RuO4 adsorbed on α-cristobalite SiO2(101) with 4.9 F per nm², coverage 0.61 per nm², intact by r2SCAN+rVV10 → smallest interatomic distance between non-bonded adsorbate Ru and surface F atoms 3.21 Å, largest Δd(Ru-O) on adsorption 0.007 Å